Computed values

DFT-PBE gives CdMg₄O₅ in No. 166 a cell volume per atom of 10.4 Å³ per atom. PET-MAD-S 1.6 (machine-learned potential) predicts that InGaBAlP₄ in No. 6 has an enthalpy of formation of -0.32 eV atom⁻¹. DFT-PBE predicts that PtTe in No. 166 (remark: doubtful: it includes the strain energy of another functional's geometry) has an enthalpy of formation of -0.23 eV atom⁻¹. DFT (r2SCAN) gives an In_Cd center (site 2 of 3) in Zn₂HgCd₃S₆ in No. 8 (1 in 9) a substitution energy of 0.91 eV. MS2 predicts that Pt substituting for Pd in Pd2Si in I4/mmm (under +1.5% of biaxial strain in the (001) plane, 1 in 16) (remark: doubtful: it includes the strain energy of another functional's geometry) has a substitution energy of -0.22 eV. HSE06@PBE predicts that LiK₃Ge₄ in No. 62 has a calculated widest band gap in the vicinity of the Fermi level of 1.712 eV and a calculated occupied-unoccupied gap of 1.712 eV. PBE+D3 gives the Ga₅P₂As₃(112̄0) surface in No. 160 (4.0 Å film) a conduction band minimum below the vacuum level of 3.46 eV. DFT-PBEsol predicts that a neutral V_Te center in a sheet of Al₂TeSe (36-atom cell) (remark: doubtful) has a conduction band minimum below the vacuum level of 4.23 eV. DFT (r2SCAN) predicts that a Sc_Zr center in ZrHf₃C₄ in No. 47 (1 in 4) has a D(E) averaged from about 0.4 eV below to about 0.4 eV above EF of 0.139 states/eV per atom. PET-MAD-S 1.6 (machine-learned potential) predicts that a neutral P vacancy (site 2 of 2) in Ti2P in P-62m (27-atom cell, P-rich) has a formation energy E_f of 3.90 eV. DFT-PBEsol predicts that a neutral Be_Si center in BeZrSi in No. 194 (24-atom cell, from the pure elements) has a formation energy E_f of 1.53 eV. DFT (r2SCAN) gives a two-dimensional crystal of HfSSe in No. 12 (2 layers) a calculated Eg of 0.83 eV.